r2SCAN run on LiMgScNb6O11 [P3m1], (10-10) surface finished: γ_surf = 1.61 J/m²
PBEsol run on NdNiGe (neodymium nickel germanide) [Pnma] finished: bulk modulus B_0 = 95 GPa
HSE06 run on Ga4Ge3O12 [C2/m] finished: magnetization M = 0.00 μB/atom
r2SCAN+rVV10 run on Ga37As34 (gallium arsenide) [P3], (11-20) surface plane finished: γ_surf = 1.05 J/m²